Calculated properties

1. S4ScSi4V2Y (I4mm, #107), +2.4% biaxial strain in (001), no Poisson relaxation: r²SCAN (remark: doubtful) strain energy per atom 15.49 meV/atom
2. Ga4Se3Te (P3m1, #156), +0.8% (0001) biaxial strain: PET-OMat-S+D3(BJ) (machine-learned potential) strain energy per atom 0.998 meV/atom, average of the two in-plane principal stresses (tension taken as positive) 0.770 GPa
3. HfO8Zr3 (P-4m2, #115), +3% biaxial strain in (001), no Poisson relaxation: MACE-MPA-0+D3(BJ) (machine-learned potential) strain energy per atom 34.47 meV/atom, average of the two in-plane principal stresses (tension taken as positive) 15.20 GPa
4. Ruddlesden-Popper Ba2SnO4 (I4/mmm), -1.2% biaxial strain in the (001) plane: vdW-DF-C09 strain energy per atom 3.238 meV/atom, average of the two in-plane principal stresses (tension taken as positive) -2.648 GPa
5. Ga2In2P3Sb (Amm2, #38), +3% shear deformation between [001] and [010]: PET-OMat-S (machine-learned potential) strain energy per atom 2.866 meV/atom, stress in shear 1.204 GPa
6. MgO3Zn2 (Cm, #8), -0.75% (001) biaxial strain: PET-OMAD-S (machine-learned potential) strain energy per atom 0.689 meV/atom, average of the two in-plane principal stresses (tension taken as positive) -1.257 GPa
7. silicon(IV) oxide (Pna2_1, #33), uniaxially strained by +1.6% along [001]: non-SCC DFTB (tight binding) strain energy per atom 0.817 meV/atom, tension-positive uniaxial stress 1.181 GPa
8. Ge2Ni3Pt5Si6 (Pm, #6), uniaxially strained by +2.4% along [100]: PET-OMat-S (machine-learned potential) strain energy per atom 2.469 meV/atom, tension-positive uniaxial stress 2.245 GPa